MACE-MPA-0 (machine-learned potential) gives orthorhombic MoW₃Nb (Fmm2) (+1% uniaxial deformation along [010]) an elastic strain energy of 1.593 meV per atom and a σ (uniaxial, tension positive) of 3.110 GPa. PET-OMAD-S (machine-learned potential) predicts that monoclinic Ga₅InP₂As₄ (Pm) (biaxial ε∥ = +1.2%, (001) plane) has an elastic strain energy of 2.964 meV per atom and an average in-plane stress (σxx + σyy)/2 (tensile > 0) of 1.688 GPa. PET-OMat-S+D3(BJ) (machine-learned potential) gives trigonal ordered In₀.₇₅Ga₀.₂₅Se (P3m1) (-1.6% uniaxial deformation along [11-20]) an elastic strain energy of 1.360 meV per atom and a σ (uniaxial, tension positive) of -0.988 GPa. MACE-MPA-0 (machine-learned potential) predicts that Ni2GeO4 (Fd-3m) (+3% uniaxial strain along [110]) has an elastic strain energy of 6.604 meV per atom and a σ (uniaxial, tension positive) of 6.921 GPa. r2SCAN+D3(BJ) predicts that monoclinic ordered Sn₀.₅Ge₀.₅Bi₂Te₄ (Cm) (-1.5% uniaxial deformation along [010]) has an elastic strain energy of 1.242 meV per atom and a σ (uniaxial, tension positive) of -0.777 GPa. PET-OMat-S (machine-learned potential) predicts that tetragonal AlLaO (P4/nmm) (biaxial ε∥ = +2%, (001) plane) has an elastic strain energy of 5.611 meV per atom and an average in-plane stress (σxx + σyy)/2 (tensile > 0) of 1.909 GPa. DFT-r2SCAN gives BaSr3Pt4Te4 (C2/m) (+1% uniaxial strain along [010]) an elastic strain energy of 0.652 meV per atom and a σ (uniaxial, tension positive) of 0.832 GPa. PET-OMat-S (machine-learned potential) predicts that hexagonal CoTiSi (P-62m) (sheared by +2.25% between the [11-20] and [0001] axes) has an elastic strain energy of 2.463 meV per atom and a stress in shear of 2.710 GPa.